First-principles data

- PtOTe (P3m1): DFT (r2SCAN) (remark: doubtful) density of states within about 0.2 eV of the Fermi level 0.084 states/eV per atom